monoclinic YLi<sub>2</sub>SbTe<sub>3</sub>Se (Pm) by rMGGAC (remark: doubtful) → m<sub>e</sub>* 0.43 m_0
rhombohedral AgSiSb (R3m) by DFT (r2SCAN) → m<sub>e</sub>* 0.21 m_0
orthorhombic NbAlO<sub>4</sub> (Cmmm) by r2SCAN+rVV10 → m<sub>e</sub>* 0.91 m_0
Na2LaBiTe2S2 (P2/m) by DFT-PBEsol (remark: doubtful) → m<sub>e</sub>* 0.22 m_0
orthorhombic TaPb<sub>2</sub>ScO<sub>6</sub> (Amm2) by DFT (r2SCAN) (remark: doubtful: two programs disagree under PBEsol) → m<sub>e</sub>* 0.36 m_0
monoclinic La<sub>8</sub>Se<sub>11</sub>S (Pm) by N12 → m<sub>e</sub>* 0.51 m_0
orthorhombic CaRb<sub>2</sub>ClI<sub>3</sub> (Immm) by MS2 → m<sub>e</sub>* 0.38 m_0
rhombohedral Al<sub>3</sub>In<sub>4</sub>P<sub>6</sub>As (R3m) by DFT-PBEsol (remark: doubtful) → m<sub>e</sub>* 0.38 m_0
orthorhombic Ca<sub>2</sub>MgS<sub>3</sub> (Immm) by DFT (LDA) (remark: doubtful) → m<sub>e</sub>* 0.40 m_0
SrLi2GeS2Se2 (C2) by DFT-PBEsol → m<sub>e</sub>* 0.39 m_0
LuBiO2I2 (P4mm) by r2SCAN+D3(BJ) → m<sub>e</sub>* 0.27 m_0
ScZnPO (R-3m) by SCAN+rVV10 → m<sub>e</sub>* 1.00 m_0
tetragonal Al<sub>3</sub>In<sub>2</sub>Sb<sub>5</sub> (I-4m2) by DFT (LDA) → m<sub>e</sub>* 0.05 m_0
rhombohedral ZnGa<sub>2</sub>GeO<sub>6</sub> (R3) by DFT (r2SCAN) → m<sub>e</sub>* 0.25 m_0
monoclinic ScYLi<sub>2</sub>I<sub>8</sub> (C2/m) by r2SCAN+D3(BJ) (remark: doubtful) → m<sub>e</sub>* 1.06 m_0
monoclinic K<sub>6</sub>F<sub>4</sub>BrCl (C2/m) by DFT (LDA) → m<sub>e</sub>* 0.48 m_0
orthorhombic Tl<sub>2</sub>GeClBr<sub>3</sub> (Immm) by AM05 → m<sub>e</sub>* 0.16 m_0
trigonal TiSi<sub>2</sub>C<sub>3</sub> (P3m1) by DFT-PBEsol (remark: doubtful) → m<sub>e</sub>* 0.82 m_0
orthorhombic Pb<sub>4</sub>Mg<sub>2</sub>S<sub>5</sub>Se (Pmm2) by BEEF-vdW → m<sub>e</sub>* 0.27 m_0
trigonal RhAgTl<sub>2</sub>H<sub>6</sub> (P-3m1) by DFT (r2SCAN) → m<sub>e</sub>* 0.49 m_0
trigonal BAl<sub>2</sub>P<sub>2</sub>Sb (P3m1) by DFT-PBEsol → m<sub>e</sub>* 0.35 m_0
half-Heusler IrNbGe by mBJ → m<sub>e</sub>* 0.24 m_0
trigonal ZnPbSSe (P3m1) by optB86b-vdW → m<sub>e</sub>* 0.19 m_0
Sn2GeSiO8 (Imm2) by DFT-PBEsol → m<sub>e</sub>* 0.24 m_0